First-principles data

formula; system; functional; remark; shortest Li–O bond length, q = -1 [Å]
t-HfO2; point defect Li(i); HSE06; this charge state isn't settled; 1.79